hydroxylated m-HfO2(-111) with 2.3 terminal OH, 2.3 bridging OH and 2.3 H2O per nm², C atom (in C12H33HfN4; bonded to 3 H and N; C-N 1.47 Å) of reacted Hf(NEtMe)4 (turned into C12H33HfN4 (with H from the slab, on Hf and O)), surface concentration Γ = 0.76 nm⁻²
functional: PBEsol ΔSCF on r2SCAN+rVV10 geometries
remark: not checked against measurements; other products may be lower
core-level C 1s binding-energy shift relative to C bonded to 3 H and N in gaseous Hf(NEtMe)4, a mean over 4 such atoms: -0.08 eV

bare a-Al2O3, C atom (bonded to 3 H and C; one of 2 alike) of intact adsorbed ZnEt2, surface concentration Γ = 0.90 nm⁻²
functional: HSE06 ΔSCF on r2SCAN+rVV10 geometries
remark: not checked against measurements; one small patch, and a learned potential made the glass; at best metastable, as a reacted form is lower; a bond of the surface opens
core-level C 1s binding-energy shift relative to C bonded to 3 H and C in gaseous ZnEt2: -0.66 eV

α-cristobalite SiO2(101) surface with 4.9 single silanol groups per nm², C atom (in C6H13O3V; bonded to O and 2 C) of the adsorbed product of the step O-VO(OiPr)2* + H → O-VO(OiPr)(OCMe2)* + H2 (earlier: VO(OiPr)3 binds at O-H and loses OiPr as iPrOH), surface concentration Γ = 0.61 nm⁻²
functional: HSE06 ΔSCF on r2SCAN+rVV10 geometries
remark: not checked against measurements; the product may have lower forms; less sure, as electrons probably drifted into a level that the hole pulls down
core-level C 1s binding-energy shift (relative to C bonded to H, O and 2 C in gaseous VO(OiPr)3): 1.10 eV

Si(100)-(2×1) with every dimer capped by one OH and one H, the OH groups aligned on one side of the row, C atom (in CH2; bonded to 2 H, and to 2 Si of the surface) of reacted CH2 (inserted into a surface Si-Si bond), surface concentration Γ = 0.85 nm⁻²
functional: PBEsol ΔSCF on r2SCAN+rVV10 geometries
remark: not checked against measurements; the surface is metastable, as it has a lower form; other products may be lower
C 1s binding energy shift relative to C bonded to 4 H in gas-phase CH4: -2.69 eV

amorphous Si3N4 with 4.3 NH2 and 4.3 NH per nm², C atom (in C4H8O; bonded to 2 H and 2 C; one of 2 alike) of reacted butanal (inserted into a surface Si-N bond), coverage 0.86 per nm²
functional: r2SCAN ΔSCF on r2SCAN+rVV10 geometries
remark: not checked against measurements; one small patch, and a learned potential made the glass; the surface is metastable, as it has a lower form; other products may be lower
core-level C 1s binding-energy shift (relative to C bonded to 2 H and 2 C in gaseous butanal, a mean over 2 such atoms): -1.93 eV
initial-state part of the C 1s shift (relative to C bonded to 2 H and 2 C in gaseous butanal, a mean over 2 such atoms): -0.77 eV
final-state (screening) part of the C 1s shift (relative to C bonded to 2 H and 2 C in gaseous butanal, a mean over 2 such atoms): -1.16 eV

adsorbate-free W(110), C atom (bonded to H and 2 C, and to W of the surface; C-C 1.47 to 1.49 Å, C-surface W 2.11 Å) of intact adsorbed Mo(C6H6)2, surface concentration Γ = 0.88 nm⁻²
functional: PBEsol ΔSCF on r2SCAN+rVV10 geometries
remark: not checked against measurements; partly dissociated, with a bond stretched by over 18%
core-level C 1s binding-energy shift (relative to C bonded to H, 2 C and Mo in gaseous Mo(C6H6)2, after adding the adsorbate-free surface's work function): -1.07 eV

adsorbate-free Ru(0001), C atom (in C13H17HfO; bonded to 3 H and C; C-C 1.49 Å) of reacted Hf(MeCp)2Me(OMe) (split into C13H17HfO (on Ru) and CH3 (on Ru)), surface concentration Γ = 0.63 nm⁻²
functional: PBEsol ΔSCF on r2SCAN+rVV10 geometries
remark: not checked against measurements; other products may be lower
core-level C 1s binding-energy shift (relative to C bonded to 3 H and C in gaseous Hf(MeCp)2Me(OMe), after adding the adsorbate-free surface's work function): -0.50 eV

GaN(0001) with 75% OH and 25% H2O on the top-layer Ga sites, C atom (in C5H16NSi, which has no bond to the surface; bonded to 3 H and N; one of 2 alike) of reacted SiMe3(NMe2) (turned into C5H16NSi (with H from the slab, with no bond to the surface)), surface concentration Γ = 0.95 nm⁻²
functional: HSE06 ΔSCF on r2SCAN+rVV10 geometries
remark: not checked against measurements; the slab has an unscreened polarization field; the surface is metastable, as it has a lower form; other products may be lower
C 1s binding energy shift vs. C bound to 3 H and N in gas-phase DMATMS: 0.55 eV

ZnO(10-10) (wurtzite), hydroxylated, with 3.0 terminal OH/nm², 3.0 bridging OH/nm² and 3.0 H2O/nm², C atom (in C9H21O3Ti; bonded to 3 H and C; one of 6 alike) of the adsorbed product of the step O-H* + Ti(OiPr)4 → O-Ti(OiPr)3* + iPrOH, surface concentration Γ = 0.75 nm⁻²
functional: HSE06 ΔSCF on r2SCAN+rVV10 geometries
remark: not checked against measurements; the product may have lower forms
core-level C 1s binding-energy shift (relative to C bonded to 3 H and C in gaseous Ti(OiPr)4): -0.48 eV

OH-terminated bixbyite In2O3(111) with a bridging OH density of 3.4 nm⁻², C atom (in C5HF6O2; bonded to 3 F and C; C-F 1.32 to 1.35 Å, C-C 1.55 Å) of reacted hexafluoroacetylacetone (enol) (split into C5HF6O2 (on In) and H (on O)), surface concentration Γ = 0.56 nm⁻²
functional: r2SCAN ΔSCF on r2SCAN+rVV10 geometries
remark: not checked against measurements; other products may be lower; less sure, as electrons probably drifted into a level that the hole pulls down
C 1s core-level shift with respect to the C atom of gaseous hexafluoroacetylacetone that is bonded to 3 F and C and lies 1.34, 1.34, 1.34 and 1.52 Å from its heavy neighbours: -2.36 eV
final-state (screening) part of the C 1s shift (relative to C bonded to 3 F and C in gaseous Hhfac, 1.34, 1.34, 1.34 and 1.52 Å from its heavy neighbours): -1.23 eV

wurtzite AlN (P6_3mc, #186), carbon substitutional on nitrogen next to a carbon substitutional on nitrogen, charge 0, atom: C with 4 Al at 1.93 to 2.00 Å, part of the defect
functional: HSE06 ΔSCF on r2SCAN geometries
remark: such values missed their lab check
C 1s BE shift referenced to the carbon-on-nitrogen defect with charge -1: 2.39 eV

bare θ-TaN(0001), ending in Ta, C atom (in C5HF6O2; bonded to 3 F and C; one of 2 alike) of reacted hexafluoroacetylacetone (enol) (split into C5HF6O2 (on Ta) and H (on Ta)), coverage 1.12 per nm²
functional: r2SCAN ΔSCF on r2SCAN+rVV10 geometries
remark: not checked against measurements; the surface is metastable, as it has a lower form; other products may be lower
core-level C 1s binding-energy shift (relative to C bonded to 3 F and C in gaseous Hhfac, a mean over 2 such atoms, after adding the adsorbate-free surface's work function): -2.33 eV
initial-state part of the C 1s shift (relative to C bonded to 3 F and C in gaseous Hhfac, a mean over 2 such atoms, after adding the adsorbate-free surface's work function): -0.13 eV
final-state (screening) part of the C 1s shift (relative to C bonded to 3 F and C in gaseous Hhfac, a mean over 2 such atoms, after adding the adsorbate-free surface's work function): -2.20 eV